Within PBEsol on HSE06 geometries, a C-for-N substitution complexed with a Mg-for-Al substitution in w-aluminium nitride (charge +1, spin 1/2, about C1 symmetry, nucleus: Al with 4 N at 1.87 to 1.99 Å, 3.0 Å from the atom with the most spin) (remark: this charge is never the stable one) is found to have a ²⁷Al CQ of 8.95 MHz and a N↑ − N↓ in the atom's Voronoi cell of 0.013 electrons.
An interstitial Rh atom in alpha-aluminum(III) oxide (charge +1, spin 1, about S6 symmetry, nucleus: Al with 6 O at 1.82 to 2.09 Å and 1 Rh at 2.24 Å, 2.24 Å from the atom with the most spin, mean of 2 alike) was studied in DFT-HSE06, where its ²⁷Al CQ equals -5.55 MHz, its EFG asymmetry parameter η equals 0.00, its N↑ − N↓ in the atom's Voronoi cell equals -0.012 electrons, its integrated s spin density inside the atomic PAW sphere equals -0.004 electrons, its p contribution to the site's PAW-sphere spin magnetisation equals -0.005 electrons and its d-orbital spin population in the atom's PAW sphere equals -0.002 electrons.